DFT (PBEsol) run on Mg2HfGe3O10 [Cm] finished: mean clamped-ion dielectric constant = 3.903, long-wavelength index of refraction (isotropic average) = 1.976
N12 run on CsZnAgSe2 [Cmme, orthorhombic] finished: mean clamped-ion dielectric constant = 5.276, long-wavelength index of refraction (isotropic average) = 2.297
r²SCAN+D3(BJ) run on Na2CdSnS4 [I-4, tetragonal], shear strain of +3.38% between the [110] and [001] directions finished: mean clamped-ion dielectric constant = 4.156, long-wavelength index of refraction (isotropic average) = 2.039
r²SCAN+D4 run on Ag3In2GaO6 [C2/m, monoclinic] (remark: doubtful) finished: mean clamped-ion dielectric constant = 5.271, long-wavelength index of refraction (isotropic average) = 2.296
DFT (PBEsol) run on AlIn3Ga2As2P4 [C2, monoclinic] (remark: doubtful) finished: mean clamped-ion dielectric constant = 11.60, long-wavelength index of refraction (isotropic average) = 3.405
AK13 run on NaAg3ZrS4 [P-43m] finished: mean clamped-ion dielectric constant = 4.175, long-wavelength index of refraction (isotropic average) = 2.043, optical anisotropy Δn (n_e − n_o) = 0.000
DFT (PBEsol) run on Li2TiTeO6 [R3] finished: mean clamped-ion dielectric constant = 4.308, long-wavelength index of refraction (isotropic average) = 2.075, optical anisotropy Δn (n_e − n_o) = -0.392
r2SCAN meta-GGA run on BiSbGeO5 [Cm] finished: mean clamped-ion dielectric constant = 4.708, long-wavelength index of refraction (isotropic average) = 2.170
DFT (PBEsol) run on CsK2Ac3Te6 [C2/m, monoclinic] finished: mean clamped-ion dielectric constant = 5.912, long-wavelength index of refraction (isotropic average) = 2.431
SOGGA run on KNaYScSe4 [P2/m] finished: mean clamped-ion dielectric constant = 6.450, long-wavelength index of refraction (isotropic average) = 2.540
DFT (PBEsol) run on NaAlHf2O6 [R3, rhombohedral] finished: mean clamped-ion dielectric constant = 4.103, long-wavelength index of refraction (isotropic average) = 2.026, optical anisotropy Δn (n_e − n_o) = -0.020
r2SCAN meta-GGA run on Li3Ti3Ir3Sn2Si [Imm2, orthorhombic] finished: mean clamped-ion dielectric constant = 17.55, long-wavelength index of refraction (isotropic average) = 4.189